gas-phase dissociative ionization e⁻ + CdMe2 → CdMe + CH3⁺ + 2 e⁻; B2GP-PLYP-D3(BJ)//ωB97X-D3(BJ) (remark: not checked against measurements); thermochemical reaction threshold ΔE(0 K): 12.38 eV
gas-phase dissociative ionization e⁻ + SbEt3 → SbEt2⁺ + C2H5 + 2 e⁻; B2GP-PLYP-D3(BJ)//ωB97X-D3(BJ) (remark: not checked against measurements); thermochemical reaction threshold ΔE(0 K): 9.58 eV